Computed values

| Formula | Space group | Case | Functional | Calculated bandgap energy [eV] | observed |
|---|---|---|---|---|---|
| hexagonal NbCu2(11-20) surface | No. 191 | 6.4 Å thick layer | PBEsol | 0.00 | - |
| tetragonal Sn5As4P | No. 139 | - | r2SCAN-L | 0.00 | - |
| monoclinic Hf3Zr2S4Se6 | No. 8 | - | r2SCAN+D3(BJ) | 0.87 | - |
| Ni3AuSb8 | R-3 | (0001) surface, 10.9 Å film | HSE06 | 0.00 | - |
| Ca2RuZn6 | P-3m1 | (0001) surface, 11.6 Å film | HSE06 | 0.00 | - |
| orthorhombic PtZn3(100) surface | No. 59 | 8.7 Å thick layer | optB86b-vdW | 0.00 | - |
| tetragonal BaZnTiSe4(100) surface | No. 125 | 16.3 Å thick layer | r2SCAN+D3(BJ) | 1.96 | - |
| monoclinic InAlTe3(010) surface | No. 14 | 12.2 Å thick layer | HSE03 | 1.41 | - |
| cubic Nb2MoCo | No. 225 | - | HISS | 0.00 | - |
| tetragonal Ti2RuAu(110) surface | No. 123 | 6.4 Å thick layer | PBEsol | 0.00 | - |
| orthorhombic ZnSnO3(010) surface | No. 30 | 7.8 Å thick layer | HSE06 | 2.63 | ZnSnO3 (phase not stated): band gap = 3.5 eV (1e+20 carriers per cm³) |
| orthorhombic V3NiPt | No. 63 | - | r2SCAN | 0.00 | - |
| trigonal WMo2O8 | No. 164 | 2D sheet, thickness 1 layer | HSE06 | 0.00 | - |
| trigonal Ta2C(10-10) surface | No. 162 | 17.1 Å thick layer | SG4 | 0.00 | bulk Ta2C (hexagonal L'3 type, P63/mmc): band gap = 0 eV (a metal, no gap) |
| monoclinic Ba4GeBr4 | No. 12 | - | r2SCAN | 0.58 | - |
| Cs2NbSeCl5 | I4mm | (100) surface, 14.6 Å film | MS2 | 1.95 | - |
| monoclinic CaMnCl4 | No. 10 | - | HSE06 | 5.00 | - |
| tetragonal BaRhPdSb2(100) surface | No. 129 | 9.4 Å thick layer | HISS | 0.00 | - |
| RbK2Bi | P-6m2 | (11-20) surface, 6.2 Å film | HSE06 | 0.38 | - |
| rhombohedral Rh3Al4 | No. 166 | - | HSE06 | 0.00 | - |
| In3Al2NP4 | Cm | (010) surface, 3.9 Å film | HSE12+SOC | 3.19 | - |
| hexagonal Ba2Ag2AsSb(11-20) surface | No. 187 | 9.4 Å thick layer | HSE06 | 1.03 | - |
| trigonal CoAuAgSn2(11-20) surface | No. 156 | 8.7 Å thick layer | HSE06 | 0.00 | - |
| monoclinic PdNiSn4(010) surface | No. 14 | 10.4 Å thick layer | HSE06 | 0.00 | - |